Computed values

| Compound | Symmetry | experimental value | Functional | Remark | Result |
|---|---|---|---|---|---|
| BiDyNdO4Cl | P4mm | - | HSE | 4f levels left out | computed minimum direct energy gap 3.34 eV |
| HfAs2O7 | P2_1/c | - | HSE | - | computed minimum direct energy gap 6.22 eV; D_calc 4.46 g/cc; energy relative to competing phases -54 meV per atom |
| Co5RbS8 | C2/m | - | HSE | - | computed minimum direct energy gap 1.65 eV |
| AgCu2Sc3Se6 | C2/m | - | HSE | - | computed minimum direct energy gap 1.88 eV |
| PtSbP | P2_13 | - | r2SCANh | - | computed minimum direct energy gap 1.34 eV; D_calc 10.20 g/cc; energy relative to competing phases 86 meV per atom |
| Cd3SrO4 | R-3c | - | HSE | - | computed minimum direct energy gap 1.14 eV; D_calc 7.23 g/cc |
| SnCd3HgTe6 | Cc | - | HSE | - | computed minimum direct energy gap 0.64 eV; D_calc 6.04 g/cc |
| WLi2O4 | P2/c | WLi2O4 (R-3): optical gap 3.5 eV (indirect allowed Tauc fit, UV-Vis Kubelka-Munk Tauc plot) | HSE | - | computed minimum direct energy gap 4.96 eV; bandgap calculated with spin–orbit coupling (SOC) 4.84 eV |
| ZnP2N4 | I-4 | - | HSE | - | computed minimum direct energy gap 5.81 eV |
| Ti2SrO5 | Cmmm | - | HSE | - | computed minimum direct energy gap 3.28 eV; bandgap calculated with spin–orbit coupling (SOC) 2.91 eV |
| ZnCaSbBr | P-3m1 | - | HSE | - | computed minimum direct energy gap 1.05 eV |
| PaSmO4 | P4/mmm | - | HSE | 4f levels left out | computed minimum direct energy gap 4.21 eV |